{"formula": "theta-Al₂O₃", "case": "Re-for-Al substitution (4-fold site), 4.17% Re", "lab value": "undoped Al2O3 (θ, C2/m): band gap 7.4 eV", "xc": "HSE12", "calculated width of the largest electronic gap close to E_F [eV]": 3.613, "calculated HOMO-LUMO energy gap ΔE_HL [eV]": 3.613, "net spin magnetic moment per cell [μB]": 2, "largest local spin magnetic moment μ_spin [μB]": 1.102}